DFT-r2SCAN run on a-InGaZnO (In:Ga:Zn = 4:2:3), Zn atom (bonded to 4 O; 3.79 Å from the defect) at an O vacancy (charge 0; the missing O was bonded to 2 In, 1 Ga and 1 Zn; nearest metals In at 1.7 Å, Zn at 1.9 Å, In at 2.5 Å, Ga at 2.6 Å and Zn at 3.5 Å) (remark: not checked against measurements; a learned potential made the glass; it may ionize in a larger cell; with the core hole its sign may differ) finished: initial-state Zn 1s binding-energy shift (relative to its element's mean in the defect-free film) = 0.09 eV, initial-state Zn 1s binding-energy shift (relative to the same atom without the defect) = 0.07 eV
transition-state theory on r2SCAN+rVV10 run on clean (110) facet of Mo, reaction [C6H17N2Si]* + MoO2(acac)2 → acac* + [C6H17N2Si]MoO2(acac)* (MoO2(acac)2 = bis(acetylacetonato)dioxomolybdenum) at a full inhibitor layer of bis(dimethylamino)dimethylsilane (bound by SiMe2(NMe2)2 → SiC6H17N2* + ½ H2; 2.0 per nm²), 1.54 nm² cell, gas at 10 Pa (remark: not checked against measurements; from a constrained structure, not a true saddle; the adsorbed precursor is ionized, so this holds only at about one per cell; the final products' energy is unknown; with estimated vibrations) finished: log10 of the net rate per site in s⁻¹, ignoring competing reactions (150 °C) = -33.5, log10 of the net rate per site in s⁻¹, ignoring competing reactions (250 °C) = -28.1, log10 of the net rate per site in s⁻¹, ignoring competing reactions (350 °C) = -24.4
r2SCAN+rVV10 run on HfF₄(100) slab, reaction Hf* + 4 F* + HBr(g) → Hf vacancy + HfF3Br(g) + HF(g) at a top Hf atom (originally bonded to 6 F), 1.52 nm² cell (remark: this method missed its lab check on which materials etch) finished: overall reaction energy per atom removed = 3.82 eV
ωB97M(2)//PBE0-D3(BJ) run on gas-phase reaction GaMe2(nPr) → GaHMe2 + propene (remark: not checked against measurements) finished: reaction enthalpy at 298 K = 104.0 kJ/mol
rev-vdW-DF2//r2SCAN+rVV10 run on chlorine-terminated (100) surface of Si₀.₅Ge₀.₅ in the 2×1 reconstruction, each dimer atom singly capped, following adsorption of 13.1 oxygen atoms per square nanometer, reaction 1/2 O2(g) → O(surface), 1.23 nm² cell (remark: r2SCAN+rVV10 missed its lab check on metals; a rebuilt layer, which a real surface needn't reach; one random arrangement of the alloy) finished: mean reaction energy (from zero up to this coverage) = -3.71 eV, mean reaction energy (from 6.5 per nm² up to this coverage) = -3.69 eV
DFT-r2SCAN run on Si3≡Si• center with its central Si replaced by P near the interface between HfO₂ and Si(001), 0.7 Å into the Si from interface 2, the lower (001) face of Si against HfO2 (remark: one site in one model; shallow levels aren't counted) finished: stable charge across the gap of Si = 0.00 e
DFT-PBEsol run on D022 Al3Hf (space group I4/mmm), r2SCAN structure finished: product ρλ of resistivity and mean free path (constant mean free path, along a) = 14.9 ×10⁻¹⁶ Ω m², product ρλ of resistivity and mean free path (constant mean free path, along c) = 16.0 ×10⁻¹⁶ Ω m², product ρλ of resistivity and mean free path (constant mean free path, from the conductivity's mean over directions) = 15.2 ×10⁻¹⁶ Ω m²
DFT-HSE06 run on elemental silicon (Si), B interstitial (Bᵢ), in its lowest form at each charge finished: change in formation energy at a hydrostatic volume change of -1.5% (charge +1, Fermi level at the valence band top) = -31 meV, change in formation energy at a hydrostatic volume change of +1.5% (charge +1, Fermi level at the valence band top) = 28 meV, change in formation energy at -2% biaxial strain in the (001) plane in the most favourable orientation (charge +1, Fermi level at the valence band top) = 32 meV, change in formation energy at +2% biaxial strain in the (001) plane in the most favourable orientation (charge +1, Fermi level at the valence band top) = 205 meV, change in formation energy at -1% strain under uniaxial stress along [110] in the most favourable orientation (charge +1, Fermi level at the valence band top) = 50 meV, change in formation energy at +1% strain under uniaxial stress along [110] in the most favourable orientation (charge +1, Fermi level at the valence band top) = 39 meV
harmonic transition-state theory on RPBE//rev-vdW-DF2 run on dissociation of adsorbed MoO(OH)Cl into adsorbed Mo(OH)Cl and O on Mo/N-terminated β-Mo₂N(001) finished: log10 of the forward rate constant in s⁻¹ (200 °C) = 0.5, log10 of the forward rate constant in s⁻¹ (300 °C) = 2.6, log10 of the forward rate constant in s⁻¹ (400 °C) = 4.1, log10 of the backward rate constant in s⁻¹ (300 °C, per site at unit coverages) = 9.3
ωB97M-V//ωB97X-D3(BJ) run on gaseous MoF5(SH), name: pentafluoro(sulfanyl)molybdenum (remark: not checked against measurements) finished: vertical ionization energy = 11.10 eV, adiabatic ionization energy (the cation is rearranged) = 9.70 eV, vertical electron affinity = 3.54 eV, adiabatic electron affinity = 4.31 eV, anion vertical detachment energy = 4.73 eV
r2SCAN+rVV10 run on wz-AlN with a cation-site In concentration of 8.33%, (0001) film at -2% biaxial strain, one quasi-random Al44In4N48 cell, single domain (remark: this method missed its lab check) finished: piezoelectric constant d33,f of a clamped film (along its normal) = 2.61 pm/V
HSE06 on r2SCAN geometries run on molybdenum(IV) sulfide (MoS₂), PKA on the Mo sublattice, 2H polytype, bonded to 6 S, 150-atom cell at 0 K, at r2SCAN+rVV10's lattice, kicked about 3° off the line of one of its bonds, towards that neighbour, 3° from pointing at a bonded neighbour, 130° from the c axis, on a line that passes 0.1 Å from the S atom 2.4 Å ahead, one trajectory after a recoil of 17.2 eV (remark: not checked against measurements) finished: energy stored in the relaxed damage = 11.44 eV
transition-state theory on r2SCAN+rVV10 run on single Co adatom on bare α-quartz SiO2(0001), closed by siloxane bridges (remark: this method missed its lab check on barriers; a lower route may have been missed; the saddle is unconfirmed; only a scale, as the barrier is under 3 kT) finished: rate per path of hopping in the second easiest direction (400 °C) = 2.6e+11 s⁻¹
rev-vdW-DF2 run on AlCl₃/θ-CuAl₂(001) (Al termination, Cl precoverage 8.2 nm⁻²), 1.46 nm² cell (remark: the surface itself rearranges; the layer rearranges into a higher form than its reference, and a lower one may exist; an adsorbed state may be short-lived) finished: shortest bond from adsorbate Al to surface Al = 2.59 Å, shortest bond from adsorbate Cl to surface Al = 2.40 Å, longest Al-Cl bond length within the adsorbate = 2.29 Å
r2SCAN+rVV10//rev-vdW-DF2 run on dissociation of adsorbed Ti(CH₃)Cl₃ into adsorbed Ti(CH₂)Cl₃ and H on the N/Ti-terminated TiN(100) surface (remark: this method puts whole depositions too far uphill) finished: reaction energy (each species adsorbed separately) = 0.87 eV
B3LYP-D4/C-PCM with no outer waters run on aqueous-phase [Pt(C₆H₅N₃)(H₂O)₃]2+, square planar, singlet, ligand bound by 1 ring N, protonated at ring N; ligand, in any protonation state: benzotriazole finished: highest harmonic wavenumber = 3762 cm-1
r2SCAN + T-matrix and Boltzmann transport run on magnesium monoxide (MgO), As atom occupying a Mg lattice site (As_Mg), charge +1, no free-carrier scattering, 1e20 defects/cm³ (remark: this method missed its lab check on dopants that give free carriers; the defect's scattering is probably a little low) finished: mean phonon-defect scattering rate (2 THz) = 0.49 ns⁻¹, mean phonon-defect scattering rate (3 THz) = 5.2 ns⁻¹, mean phonon-defect scattering rate (4 THz) = 170 ns⁻¹, mean phonon-defect scattering rate (6 THz) = 69 ns⁻¹, mean phonon-defect scattering rate (8 THz) = 82 ns⁻¹, mean phonon-defect scattering rate (12 THz) = 130 ns⁻¹
r2SCAN + Landauer transport run on Σ5 (310)[001] symmetric tilt grain boundary in bcc Nb (remark: this method missed its lab check) finished: specific resistance = 0.532 fΩ m², mean electron reflection probability = 50.6 %, Landauer conductance per area = 0.9507 ×10¹⁵ S/m²
PBEsol ΔSCF on HSE06 geometries run on amorphous Al₂O₃/amorphous In₃GaZn₂O₈ heterostructure, In atom (bonded to 5 O at 2.06 to 2.38 Å; 3.8 Å from the defect's centre; 5.0 Å into the amorphous In3GaZn2O8 from the interface) at an O vacancy with added 2 H (charge +4; 2.0 Å into the amorphous In3GaZn2O8 from the interface) in a stack (remark: atoms' shifts narrowly missed their lab check; one small model of the interface; includes a wider rearrangement of the stack; the passivant doesn't stay bonded at the defect; a final state kept from drawing electrons into an empty level) finished: core-level In 3d binding-energy shift (relative to the same atom without the defect) = 1.23 eV, initial-state part of the In 3d shift (relative to the same atom without the defect) = 1.29 eV, final-state (screening) part of the In 3d shift (relative to the same atom without the defect) = -0.06 eV
ωB97M-V//ωB97X-D3(BJ) run on gaseous Rh(C4H6), name: (butadiene)rhodium (remark: not checked against measurements) finished: vertical ionization energy = 6.41 eV, adiabatic ionization energy = 6.22 eV, vertical electron affinity = 0.22 eV
r2SCAN+rVV10 run on EtOH adsorbed on a free sheet of graphene, coverage 0.77 per nm², intact finished: shortest nonbonded distance from adsorbate H to surface C = 2.63 Å
optB88-vdW//rev-vdW-DF2 run on bond scission in Ta(CH₃)₂NCl₂* to give Ta(CH₃)NCl₂* and CH₃* on the N-terminated ε-TaN(101̄1) slab (remark: the same calculation in rev-vdW-DF2 missed its lab check) finished: activation barrier from the adsorbed reactant = 0.35 eV
transition-state theory on optB88-vdW//r2SCAN+rVV10 run on amorphous Si₃N₄ with 4.3 NH₂ and 4.3 NH per 100 Å² of surface, bis(ethylcyclopentadienyl)ruthenium adsorbed on a full inhibitor layer of butanal (bound by butanal → C4H8O*; 0.9 per nm²), 1.16 nm² cell (remark: not checked against measurements; one patch of a glass that a learned potential made; the slab has a lower form; with estimated vibrations) finished: Arrhenius activation energy of molecular desorption (250 °C) = 1.18 eV, log10 of the rate constant of molecular desorption in s⁻¹ (150 °C) = 4.2, log10 of the rate constant of molecular desorption in s⁻¹ (250 °C) = 6.9, log10 of the rate constant of molecular desorption in s⁻¹ (350 °C) = 8.7
DFT-PBEsol run on chlorinated α-Al2O3(0001), with 5.1 terminal Cl and 5.1 bridging OH per nm², band of the O-H stretch of OH bonded to three Al (7 modes per cell), 1.4 nm² cell (remark: such values missed their lab check in r2SCAN+rVV10) finished: harmonic wavenumber (intensity-weighted mean) = 3478 cm-1
PBEsol on rescaled r2SCAN geometries run on metallic rhodium (Rh) (space group Fm3̄m), O interstitial (Oᵢ), most stable site, O next to 4 Rh, O taken from O2 gas (remark: the same calculation in r2SCAN missed its lab check on heats of solution) finished: solution energy (without zero-point energy) = 1.31 eV, solution energy (with zero-point energy from r2SCAN) = 1.38 eV
B3LYP-D4/C-PCM run on wet-etch step in which HF in water breaks the In-N bond of the InN cluster model In(OH)F(H₂O)-NHIn(OH)₂(H₂O), 3 further explicit waters, etchant at 1 mol/L, a path on which the metal first binds the new group (remark: this method missed its lab check; the metal has fewer neighbors than in many solids, so may react far more easily than its film; the metal may hold too few waters; ωB97M-V's barriers on metals are below measured ones; forms with a further bridge, which can be much lower, were left out) finished: Gibbs energy rise at 25 °C (between the two points that set ωB97M-V's barrier) = 65.6 kJ/mol
ωB97M-V//ωB97X-D3(BJ) run on gaseous Si(NEtMe)(OMe)2, name: (ethylmethylamido)dimethoxosilicon (remark: not checked against measurements) finished: vertical ionization energy = 7.01 eV, adiabatic ionization energy = 5.45 eV, vertical electron affinity = 0.47 eV, adiabatic electron affinity = 1.40 eV, anion vertical detachment energy = 2.19 eV
DD-PBE0 on HSE06 geometries run on monoclinic hafnium dioxide, Sn–H complex (Sn_Hf–Hᵢ), charge 0, spin 1/2, about C1 symmetry, nucleus: Hf with 7 O at 2.06 to 2.23 Å, 3.95 Å from the atom with the most spin (remark: this charge is never the stable one; the isotropic part lacks core polarization) finished: isotropic ¹⁷⁷Hf hyperfine coupling a = 7.31 MHz, axial ¹⁷⁷Hf hyperfine coupling b (A∥ = a + 2b) = 0.79 MHz
B2GP-PLYP-D3(BJ)//ωB97X-D3(BJ) run on dissociative attachment process e + AlOF₂ → F + AlOF⁻ in the gas phase (remark: not checked against measurements) finished: thermochemical threshold energy at 0 K = 3.31 eV
vdW-DF2 run on hexafluorobutadiene adsorbed on bare CoSi2(111), ending in a Si-Co-Si trilayer, coverage 0.91 per nm², intact (remark: at best metastable, as a reacted form is lower in r2SCAN+rVV10) finished: shortest bond from adsorbate C to surface Si = 2.01 Å
RPBE//r2SCAN+rVV10 run on amorphous InGaZnO4 with 6.9 OH per nm², etch step *In + *OH + HCl(g) → *In-Cl + H2O(g) (HCl turning OH into H2O, with its Cl going to In), 1.16 nm² cell (remark: not checked against measurements; no saddle was found; one patch of a glass that a learned potential made; the barrier from the intact adsorbed state is unknown; the surface is metastable, as it has a lower form) finished: overall barrier (largest rise from any state to a later one, desorption included) = 0.26 eV
HSE06 on r2SCAN geometries run on non-crystalline In-Zn oxide of metal composition In:Zn = 1:1, O atom (bonded to 2 In and 1 Zn; to 3 In and 1 Zn without the defect; 1.60 Å from the defect) at interstitial H (charge +1; as a hydroxyl; nearest metals In at 2.3 Å, Zn at 2.5 Å, In at 2.6 Å, In at 2.6 Å and In at 2.9 Å) (remark: such values missed their lab check; a learned potential made the glass) finished: quadrupole coupling C_Q of ¹⁷O = -3.94 MHz